Computed values

crystal	symmetry	system	method	partial atomic volume of a single added Al atom [Å³]	Al-induced change in net cell magnetic moment (one atom added) [μB]
monoclinic ZnCd5O6	No. 12	interstitial Al atom (Al_i)	r²SCAN	36.4	0.00